DFT results

| formula | space group | method | net moment [μB/atom] |
|---|---|---|---|
| CaB6 | Pm-3m | GGA-PBE | 0.00 |
| BaSnTeO6 | P312 | r²SCAN | 0.00 |